{"formula": "Sb2Se2Te", "sg": "R-3m", "case": "As substituting for Te, 1 in 7", "xc": "PBE+D3(BJ)", "energy of substitution [eV]": 0.76}